Relaxed structures from a DFT study of a Ge vacancy near the interface of Al2O3 on Ge(001)

They can include metastable forms and reference structures, such as a clean host or a free molecule. Learned potentials proposed many of the starting structures, and made any amorphous part.

A periodic cell (Al52Ge95H4O90, charge -3, net moment 1 μB), relaxed in r2SCAN:
241
Lattice="11.3521 0 0 0 11.3521 0 0.9681 0.4424 29.8057" pbc="T T T"
O 8.529 8.773 0.078
Ge 5.037 10.581 0.44
Ge 2.079 1.965 0.517
Ge 4.414 4.237 0.488
Ge 7.505 1.423 0.711
Ge 10.606 4.883 0.736
Ge 1.088 6.544 0.819
Ge 7.475 7.463 0.835
Ge 9.894 9.722 0.882
Ge 3.362 0.324 1.893
Ge 5.99 2.938 1.924
Ge 0.306 3.028 1.91
Ge 3.088 5.738 1.967
Ge 5.843 8.804 1.989
Ge 8.855 5.859 2.096
Ge 0.251 8.475 2.079
Ge 8.788 0.062 2.215
Ge 1.768 10.127 3.226
Ge 4.481 7.257 3.341
Ge 10.303 1.555 3.398
Ge 7.35 4.415 3.375
Ge 4.645 1.593 3.506
Ge 1.766 4.294 3.466
Ge 10.194 7.226 3.626
Ge 7.346 9.993 3.56
Ge 0.379 0.134 4.788
Ge 8.813 2.975 4.786
Ge 5.943 5.853 4.79
Ge 3.098 8.685 4.768
Ge 5.986 0.123 4.922
Ge 3.169 2.94 4.917
Ge 0.319 5.736 4.874
Ge 8.782 8.636 4.991
Ge 1.709 7.236 6.225
Ge 1.749 1.508 6.309
Ge 7.425 1.562 6.27
Ge 10.225 4.347 6.274
Ge 4.562 4.429 6.262
Ge 7.351 7.188 6.324
Ge 4.526 10.047 6.27
Ge 10.267 10.1 6.258
Ge 8.835 0.14 7.687
Ge 0.286 2.934 7.697
Ge 5.982 2.985 7.663
Ge 3.118 5.828 7.669
Ge 8.81 5.765 7.701
Ge 0.309 8.642 7.66
Ge 5.937 8.632 7.708
Ge 3.156 11.452 7.733
Ge 10.234 1.522 9.132
Ge 4.59 1.566 9.122
Ge 1.719 4.371 9.107
Ge 7.391 4.357 9.118
Ge 4.503 7.231 9.118
Ge 10.248 7.21 9.087
Ge 1.717 10.025 9.107
Ge 7.384 10.066 9.102
Ge 8.789 2.917 10.537
Ge 5.929 5.782 10.478
Ge 11.665 5.799 10.545
Ge 8.831 8.633 10.493
Ge 0.374 11.505 10.509
Ge 3.079 2.897 10.557
Ge 3.171 8.702 10.566
Ge 5.969 11.47 10.567
Ge 7.346 7.215 11.849
Ge 4.556 4.344 11.918
Ge 10.23 4.314 11.917
Ge 10.286 10.07 11.868
Ge 7.411 1.53 12.032
Ge 1.734 7.257 11.959
Ge 1.912 1.284 12.075
Ge 4.347 10.32 12.051
Ge 5.968 8.797 13.168
Ge 11.694 2.817 13.309
Ge 8.674 5.676 13.271
Ge 3.167 5.802 13.334
Ge 5.826 2.862 13.429
Ge 11.64 8.683 13.362
Ge 8.966 11.444 13.375
Ge 10.104 7.144 14.547
Ge 4.474 1.075 14.61
Ge 4.636 7.354 14.617
Ge 1.745 4.286 14.655
Ge 7.389 10.112 14.68
Ge 7.383 4.208 14.825
Ge 10.339 1.501 14.965
Ge 1.012 9.388 15.633
Ge 3.345 9.142 15.719
Ge 11.435 5.6 15.839
Ge 6.266 6.072 15.944
Ge 6.507 0.662 15.964
Ge 3.063 2.648 16.011
Ge 8.616 8.492 16.01
Ge 8.364 2.348 16.176
Ge 0.603 0.328 16.615
H 10.552 4.666 16.7
O 7.497 7.173 16.712
O 0.898 6.779 16.853
O 1.739 1.832 17.103
O 3.82 9.534 17.334
O 9.176 9.358 17.403
H 6.283 11.578 17.406
O 6.211 3.328 17.531
O 3.388 3.608 17.538
O 5.602 5.954 17.641
O 8.745 2.454 17.95
Al 4.948 4.313 18.148
O 6.554 9.149 18.183
O 11.579 11.116 18.227
Al 1.816 3.129 18.537
Al 6.586 7.341 18.5
Al 0.872 6.717 18.568
Al 4.868 9.278 18.654
Al 7.018 2.515 18.893
O 1.663 5.074 18.883
O 11.429 3.023 19
Al 8.338 9.327 18.985
O 1.248 8.3 19.149
O 5.759 1.382 19.306
O 10.701 6.149 19.417
O 8.096 7.529 19.43
Al 11.67 9.749 19.382
Al 9.883 2.195 19.512
O 5.022 7.742 19.525
O 4.458 4.706 19.778
O 10.043 9.121 19.878
O 4.503 10.428 19.946
O 8.198 1.771 20.145
O 6.96 3.859 20.109
Al 11.211 4.531 20.078
O 7.688 10.611 20.065
O 2.53 2.984 20.199
Al 6.05 11.363 20.23
Al 2.752 4.882 20.323
Al 9.748 7.392 20.348
O 10.302 0.669 20.607
O 9.768 3.692 20.675
O 1.388 10.658 20.708
Al 5.662 4.436 21.139
O 2.992 6.524 21.091
Al 3.128 10.481 21.076
Al 4.531 7.513 21.219
Al 8.586 0.337 21.287
O 1.092 4.897 21.34
Al 8.188 3.216 21.354
Al 11.664 0.412 21.654
O 5.651 6.146 21.656
O 11.2 7.346 21.759
Al 2.726 2.4 21.865
Al 1.422 6.553 21.939
O 8.778 6.983 21.867
O 3.447 0.659 22.031
O 3.528 8.986 21.996
O 6.237 11.505 22.018
O 4.549 3.362 22.066
O 6.252 8.503 22.142
O 0.986 1.88 22.327
Al 7.069 6.951 22.31
O 8.598 1.759 22.458
O 7.301 4.303 22.47
O 8.514 10.373 22.668
Al 4.896 0.602 23.081
Al 10.056 7.111 23.074
Al 6.768 9.9 23.081
O 11.284 10.888 23.169
O 2.574 3.245 23.511
O 1.76 6.659 23.607
Al 4.293 3.491 23.812
Al 3.864 9.069 23.751
O 5.104 10.384 23.897
Al 0.89 2.685 24.035
O 7.358 6.474 24.011
Al 9.75 10.276 23.965
Al 8.809 1.876 24.151
Al 7.122 4.605 24.174
O 10.01 8.476 24.19
O 4.832 1.856 24.309
O 10.384 5.801 24.267
O 10.274 2.884 24.389
O 4.434 7.621 24.426
O 5.295 4.787 24.567
O 2.587 10.013 24.64
Al 1.051 10.915 24.567
O 7.36 2.761 24.66
Al 12.134 5.918 24.738
O 7.156 9.167 24.845
O 9.025 11.637 24.962
O 1.312 1.236 25.066
O 0.852 4.225 25.188
Al 9.943 4.378 25.387
Al 7.644 7.519 25.39
Al 4.921 6.36 25.455
O 11.224 10.078 25.601
O 8.172 4.717 25.729
Al 10.727 8.269 25.948
Al 5.177 1.503 26.049
O 6.579 0.413 26.185
O 12.032 6.988 26.151
Al 6.428 10.011 26.274
O 3.734 0.584 26.44
Al 7.308 3.248 26.396
O 9.052 7.67 26.426
Al 3.263 10.145 26.358
O 6.351 6.917 26.495
O 2.773 3.094 26.645
O 3.794 5.885 26.739
Al 8.407 11.723 26.714
Al 2.136 1.438 26.762
O 5.631 3.011 26.852
Al 0.926 3.828 26.963
O 2.778 8.507 26.967
O 4.894 9.617 26.974
O 8.47 2.16 27.064
O 10.459 4.027 27.051
O 1.715 10.968 27.233
Al 2.164 6.829 27.275
O 7.932 10 27.323
Al 11.283 10.58 27.439
O 11.962 2.165 27.522
O 10.009 11.758 27.547
Al 3.502 4.333 27.599
O 10.729 8.916 27.671
Al 10.154 2.274 27.801
O 1.797 5.08 27.856
Al 8.991 8.701 27.959
Al 6.408 6.84 28.294
Al 3.89 8.619 28.442
O 6.272 5.201 28.888
O 8.009 7.485 28.901
H 5.569 10.541 28.888
O 2.653 1.358 28.976
O 2.554 7.328 28.977
Al 2.149 11.046 29.002
O 5.253 7.794 29.086
H 11.004 5.067 29.161
O 11.781 10.816 29.31
O 3.977 3.777 29.356
O 9.687 2.571 29.492
O 3.303 9.919 29.465
O 7.346 0.747 29.687

A periodic cell (Al52Ge95H4O90, charge -3, net moment 1 μB), relaxed in r2SCAN:
241
Lattice="11.3521 0 0 0 11.3521 0 0.9681 0.4424 29.8057" pbc="T T T"
O 8.52 8.78 0.073
Ge 2.069 1.973 0.525
Ge 4.403 4.247 0.485
Ge 5.029 10.588 0.451
Ge 7.496 1.433 0.711
Ge 10.598 4.894 0.752
Ge 1.08 6.556 0.819
Ge 7.465 7.473 0.835
Ge 9.883 9.731 0.88
Ge 3.354 0.337 1.904
Ge 0.302 3.041 1.927
Ge 5.984 2.953 1.925
Ge 3.081 5.752 1.968
Ge 5.838 8.815 2.002
Ge 8.848 5.875 2.11
Ge 0.244 8.49 2.08
Ge 8.783 0.075 2.217
Ge 1.758 10.141 3.238
Ge 10.295 1.567 3.411
Ge 7.342 4.427 3.386
Ge 4.471 7.267 3.353
Ge 4.642 1.61 3.513
Ge 1.765 4.313 3.477
Ge 10.193 7.246 3.636
Ge 7.343 10.011 3.569
Ge 0.368 0.147 4.806
Ge 8.805 2.987 4.802
Ge 5.935 5.865 4.806
Ge 3.088 8.698 4.784
Ge 5.982 0.142 4.933
Ge 3.167 2.957 4.928
Ge 0.32 5.758 4.888
Ge 8.778 8.655 5.002
Ge 1.744 1.526 6.318
Ge 7.417 1.579 6.295
Ge 4.557 4.443 6.284
Ge 10.224 4.366 6.279
Ge 7.346 7.208 6.334
Ge 1.7 7.258 6.258
Ge 4.522 10.061 6.276
Ge 10.254 10.119 6.283
Ge 8.828 0.163 7.722
Ge 0.287 2.96 7.708
Ge 5.973 2.999 7.693
Ge 8.808 5.782 7.705
Ge 3.128 5.854 7.698
Ge 0.284 8.66 7.695
Ge 5.94 8.656 7.723
Ge 3.145 11.46 7.734
Ge 4.578 1.554 9.134
Ge 1.719 4.399 9.122
Ge 7.399 4.383 9.13
Ge 10.212 7.223 9.126
Ge 4.523 7.262 9.148
Ge 1.706 10.048 9.124
Ge 7.375 10.085 9.141
Ge 10.238 1.558 9.15
Ge 0.365 0.18 10.533
Ge 5.972 5.826 10.506
Ge 3.078 2.899 10.551
Ge 8.789 2.951 10.558
Ge 11.658 5.823 10.565
Ge 8.792 8.642 10.556
Ge 3.162 8.726 10.582
Ge 5.939 11.465 10.613
Ge 4.587 4.342 11.857
Ge 10.227 4.354 11.946
Ge 10.296 10.075 11.88
Ge 7.403 1.551 12.03
Ge 1.714 7.3 11.975
Ge 7.308 7.256 11.986
Ge 1.897 1.323 12.107
Ge 4.254 10.361 12.116
Ge 3.179 5.766 13.235
Ge 5.784 8.783 13.312
Ge 11.625 2.816 13.363
Ge 5.877 2.942 13.421
Ge 8.777 5.76 13.366
Ge 11.722 8.817 13.427
Ge 8.927 11.433 13.357
Ge 4.474 1.161 14.535
Ge 1.787 4.288 14.602
Ge 10.204 7.311 14.635
Ge 4.481 7.207 14.733
Ge 7.32 10.127 14.667
Ge 2.066 10.304 14.678
Ge 7.468 4.233 14.835
Ge 10.329 1.403 14.994
Ge 11.738 5.851 15.807
Ge 6.464 0.68 15.941
Ge 6.278 6.038 15.945
Ge 3.092 2.677 15.996
Ge 8.565 8.552 16.011
Ge 2.734 8.379 16.11
Ge 8.368 2.312 16.166
Ge 0.762 0.246 16.513
O 7.477 7.201 16.688
O 1.433 7.026 16.834
H 11.005 5.123 16.953
O 1.751 1.848 17.063
O 9.111 9.436 17.395
H 6.176 11.606 17.376
O 6.195 3.304 17.528
O 3.391 3.624 17.533
O 3.529 9.07 17.491
O 5.631 5.934 17.656
O 8.735 2.444 17.942
O 11.712 10.948 18.081
Al 4.955 4.307 18.155
O 6.454 9.139 18.163
Al 1.818 3.12 18.506
Al 6.575 7.34 18.494
Al 0.972 6.739 18.575
Al 4.763 9.163 18.662
O 1.691 5.095 18.838
Al 6.999 2.494 18.887
O 11.422 3.044 18.958
Al 8.32 9.337 18.974
O 5.742 1.36 19.305
O 10.734 6.181 19.335
O 1.257 8.278 19.254
O 8.102 7.546 19.392
Al 11.684 9.741 19.376
Al 9.865 2.21 19.475
O 5.055 7.681 19.583
O 4.451 4.694 19.782
O 10.043 9.133 19.848
O 4.448 10.395 19.899
Al 11.193 4.549 20.027
O 7.665 10.604 20.046
O 8.19 1.769 20.132
O 6.943 3.845 20.102
O 2.51 2.985 20.18
Al 6.009 11.313 20.193
Al 2.746 4.878 20.31
Al 9.759 7.403 20.315
O 10.301 0.668 20.549
O 9.751 3.711 20.629
O 1.367 10.667 20.695
Al 5.649 4.416 21.138
O 2.99 6.51 21.097
Al 3.102 10.465 21.064
Al 8.571 0.333 21.256
Al 8.185 3.212 21.336
O 1.07 4.911 21.288
Al 4.536 7.49 21.262
Al 11.64 0.419 21.634
O 5.634 6.108 21.701
O 11.17 7.334 21.729
Al 2.715 2.39 21.847
O 8.763 6.975 21.83
Al 1.403 6.56 21.91
O 3.427 0.647 22.013
O 3.512 8.98 21.997
O 6.203 11.469 21.987
O 4.544 3.331 22.057
O 6.231 8.475 22.142
O 0.967 1.883 22.309
Al 7.064 6.927 22.304
O 8.608 1.748 22.437
O 7.315 4.294 22.463
O 8.494 10.366 22.642
Al 4.878 0.588 23.062
Al 10.031 7.1 23.053
Al 6.748 9.886 23.063
O 11.262 10.891 23.15
O 2.561 3.244 23.49
O 1.722 6.667 23.581
Al 4.282 3.478 23.802
Al 3.844 9.065 23.752
Al 9.729 10.268 23.941
O 5.089 10.375 23.89
Al 0.876 2.685 24.02
O 7.368 6.465 24.002
Al 8.801 1.867 24.134
Al 7.115 4.595 24.164
O 10.365 5.793 24.249
O 9.994 8.469 24.169
O 4.816 1.841 24.296
O 10.263 2.879 24.375
O 4.413 7.606 24.412
O 7.349 2.748 24.642
O 5.286 4.777 24.555
O 2.569 10.013 24.634
Al 1.031 10.913 24.551
Al 12.114 5.918 24.722
O 7.144 9.159 24.83
O 9.012 11.626 24.942
O 1.3 1.234 25.049
O 0.839 4.225 25.172
Al 9.928 4.371 25.373
Al 4.906 6.351 25.447
Al 7.634 7.514 25.381
O 11.213 10.07 25.588
O 8.158 4.704 25.718
Al 10.713 8.267 25.935
Al 5.166 1.493 26.037
O 12.017 6.985 26.136
O 6.568 0.405 26.17
Al 6.413 10.004 26.261
O 3.718 0.584 26.434
Al 7.297 3.233 26.381
O 9.04 7.667 26.416
Al 3.244 10.146 26.354
O 6.338 6.912 26.483
O 2.758 3.097 26.638
Al 2.12 1.439 26.746
O 3.778 5.883 26.731
Al 8.396 11.713 26.698
O 5.624 2.998 26.837
O 8.461 2.15 27.047
Al 0.909 3.828 26.951
O 10.444 4.023 27.036
O 2.758 8.507 26.959
O 4.878 9.613 26.959
O 1.7 10.972 27.226
Al 2.145 6.83 27.268
O 7.919 9.993 27.31
Al 11.272 10.574 27.431
O 11.948 2.162 27.505
O 9.997 11.75 27.531
Al 3.477 4.337 27.6
O 10.718 8.911 27.661
Al 10.141 2.268 27.788
O 1.775 5.082 27.847
Al 8.98 8.699 27.952
Al 6.398 6.841 28.287
Al 3.875 8.619 28.433
O 6.259 5.203 28.881
O 7.998 7.488 28.9
H 5.561 10.541 28.901
O 2.632 1.367 28.986
O 2.541 7.327 28.971
Al 2.135 11.054 28.998
O 5.241 7.798 29.072
H 10.997 5.071 29.178
O 11.766 10.816 29.301
O 3.961 3.786 29.354
O 3.289 9.923 29.449
O 9.674 2.569 29.478
O 7.335 0.753 29.694

A periodic cell (Al52Ge95H4O90, charge -2), relaxed in r2SCAN:
241
Lattice="11.3521 0 0 0 11.3521 0 0.9681 0.4424 29.8057" pbc="T T T"
O 8.522 8.743 0.08
Ge 2.072 1.957 0.535
Ge 4.406 4.227 0.484
Ge 5.046 10.552 0.469
Ge 7.486 1.416 0.708
Ge 10.621 4.871 0.785
Ge 1.097 6.541 0.831
Ge 7.472 7.437 0.847
Ge 9.884 9.701 0.887
Ge 3.374 0.314 1.911
Ge 5.994 2.935 1.942
Ge 0.334 3.028 1.965
Ge 3.105 5.74 1.979
Ge 5.87 8.794 2.031
Ge 8.87 5.855 2.136
Ge 0.263 8.475 2.093
Ge 8.804 0.068 2.211
Ge 1.79 10.116 3.257
Ge 10.325 1.541 3.429
Ge 7.373 4.399 3.409
Ge 4.507 7.241 3.379
Ge 4.666 1.581 3.531
Ge 1.804 4.302 3.503
Ge 7.386 9.998 3.585
Ge 10.225 7.229 3.659
Ge 0.411 0.13 4.826
Ge 8.848 2.965 4.829
Ge 5.978 5.841 4.834
Ge 3.132 8.679 4.808
Ge 0.364 5.748 4.916
Ge 6.027 0.122 4.955
Ge 3.205 2.938 4.951
Ge 8.823 8.647 5.027
Ge 1.787 1.507 6.349
Ge 7.469 1.555 6.327
Ge 10.279 4.345 6.308
Ge 4.608 4.41 6.311
Ge 1.755 7.24 6.29
Ge 4.578 10.035 6.306
Ge 10.308 10.107 6.309
Ge 7.396 7.192 6.36
Ge 6.02 2.964 7.73
Ge 3.193 5.827 7.722
Ge 8.863 5.764 7.728
Ge 0.351 8.658 7.721
Ge 8.899 0.156 7.757
Ge 0.349 2.948 7.751
Ge 6.003 8.637 7.764
Ge 3.211 11.445 7.759
Ge 10.289 7.206 9.133
Ge 4.641 1.516 9.192
Ge 10.318 1.538 9.207
Ge 7.462 4.345 9.151
Ge 1.821 4.363 9.165
Ge 4.596 7.211 9.184
Ge 1.791 10.03 9.157
Ge 7.446 10.082 9.174
Ge 0.493 0.191 10.575
Ge 3.144 2.844 10.629
Ge 8.841 2.94 10.605
Ge 0.39 5.81 10.558
Ge 6.052 5.77 10.55
Ge 8.872 8.623 10.558
Ge 3.253 8.689 10.598
Ge 5.988 11.409 10.675
Ge 4.664 4.298 11.947
Ge 10.286 4.398 11.945
Ge 10.397 10.063 11.853
Ge 7.388 7.238 11.994
Ge 1.796 7.269 11.987
Ge 7.463 1.513 12.096
Ge 4.289 10.299 12.174
Ge 1.965 1.319 12.255
Ge 11.653 2.841 13.283
Ge 3.265 5.756 13.283
Ge 8.936 5.863 13.344
Ge 5.815 8.69 13.253
Ge 9.062 11.426 13.344
Ge 0.489 8.846 13.407
Ge 6.107 3.04 13.549
Ge 7.449 10.003 14.513
Ge 1.803 4.274 14.569
Ge 2.203 10.298 14.646
Ge 10.344 7.36 14.664
Ge 4.584 7.154 14.799
Ge 7.761 4.305 14.859
Ge 10.549 1.349 14.959
Ge 5.327 2.107 15.793
Ge 11.8 5.831 15.825
Ge 6.396 5.982 15.988
Ge 8.639 8.529 16.014
Ge 6.957 0.413 16.067
Ge 8.644 2.284 16.122
Ge 3.01 2.784 16.134
Ge 2.785 8.35 16.104
Ge 0.881 11.529 16.553
O 7.515 7.232 16.716
H 11.014 5.102 16.937
O 1.473 6.994 16.873
O 1.766 1.858 17.166
O 5.958 3.159 17.207
O 9.093 9.478 17.389
O 3.485 9.113 17.5
H 7.003 11.39 17.53
O 3.356 3.709 17.657
O 5.757 5.867 17.704
O 8.685 2.433 17.978
O 11.667 10.972 18.103
O 6.415 9.162 18.175
Al 5.037 4.306 18.349
Al 6.563 7.362 18.505
Al 1.765 3.15 18.576
Al 0.915 6.775 18.586
Al 4.721 9.175 18.666
Al 6.972 2.432 18.793
O 1.537 5.098 18.913
O 11.35 3.064 18.976
Al 8.307 9.373 18.967
O 5.743 1.254 19.067
O 10.662 6.235 19.334
O 1.217 8.305 19.268
O 8.068 7.6 19.419
Al 11.65 9.765 19.39
Al 9.809 2.251 19.497
O 6.468 3.937 19.579
O 5.008 7.682 19.563
O 4.258 4.819 19.84
O 10.005 9.181 19.857
O 4.404 10.409 19.905
Al 11.165 4.611 20.015
O 7.655 10.67 20.005
Al 5.97 11.317 20.135
O 8.034 1.929 20.242
O 2.42 3.019 20.239
Al 9.722 7.452 20.328
Al 2.608 4.928 20.383
O 10.193 0.726 20.541
O 9.711 3.767 20.654
O 1.306 10.705 20.704
Al 5.565 4.421 21.066
O 2.897 6.572 21.127
Al 3.047 10.476 21.067
Al 4.47 7.485 21.239
Al 8.464 0.334 21.298
O 0.97 4.979 21.351
Al 8.34 3.128 21.534
Al 11.554 0.449 21.631
O 5.611 6.116 21.666
O 11.111 7.416 21.733
O 8.73 6.96 21.817
Al 2.67 2.376 21.863
Al 1.33 6.645 21.942
O 6.225 11.568 21.915
O 3.403 0.655 21.997
O 4.537 3.284 22.029
O 3.472 8.995 21.987
O 6.204 8.509 22.099
O 0.915 1.891 22.321
O 7.194 4.209 22.278
Al 7.024 6.973 22.254
O 8.726 1.69 22.518
O 8.444 10.356 22.65
Al 4.884 0.62 23.01
Al 9.987 7.107 23.054
Al 6.724 9.861 23.09
O 11.216 10.896 23.143
O 2.543 3.249 23.479
O 1.658 6.754 23.607
Al 3.823 9.076 23.739
Al 4.267 3.459 23.777
O 5.086 10.394 23.816
O 7.347 6.435 23.931
Al 9.704 10.253 23.944
Al 0.857 2.695 24.032
Al 7.068 4.582 24.057
Al 8.821 1.838 24.233
O 10.339 5.792 24.23
O 9.937 8.463 24.175
O 4.801 1.829 24.284
O 10.251 2.893 24.395
O 4.407 7.609 24.379
O 7.336 2.767 24.542
O 5.265 4.775 24.496
Al 1.006 10.914 24.542
O 2.556 10.025 24.623
Al 12.087 5.932 24.727
O 7.101 9.115 24.824
O 1.279 1.236 25.039
O 8.989 11.58 24.966
O 0.835 4.239 25.165
Al 9.896 4.395 25.373
Al 4.869 6.343 25.426
Al 7.613 7.46 25.359
O 8.119 4.712 25.643
O 11.192 10.061 25.577
Al 10.679 8.261 25.937
Al 5.143 1.466 26.028
O 11.972 6.976 26.151
O 6.549 11.728 26.158
Al 7.272 3.242 26.307
Al 6.395 9.97 26.267
O 3.69 0.58 26.435
O 9.008 7.637 26.409
Al 3.207 10.143 26.356
O 6.315 6.871 26.457
O 2.732 3.097 26.649
Al 2.092 1.441 26.747
O 3.738 5.873 26.704
Al 8.367 11.681 26.715
O 5.625 2.977 26.788
O 8.473 2.148 26.907
Al 0.879 3.837 26.948
O 4.845 9.596 26.926
O 10.414 4.047 27.027
O 2.718 8.503 26.955
O 1.668 10.977 27.219
Al 2.108 6.831 27.274
O 7.892 9.963 27.313
Al 11.242 10.569 27.437
O 11.907 2.166 27.477
Al 3.433 4.346 27.614
O 10.68 8.907 27.649
O 9.96 11.742 27.55
Al 10.108 2.271 27.76
O 1.742 5.086 27.853
Al 8.954 8.667 27.957
Al 6.387 6.813 28.273
Al 3.856 8.606 28.42
O 6.243 5.176 28.865
O 7.985 7.457 28.907
H 5.576 10.479 28.93
O 2.586 1.369 28.995
O 2.536 7.315 28.973
O 5.23 7.784 29.035
Al 2.114 11.049 28.995
H 11.012 5.03 29.218
O 11.75 10.785 29.296
O 9.598 2.583 29.426
O 3.95 3.776 29.353
O 3.282 9.925 29.423
O 7.338 0.725 29.685
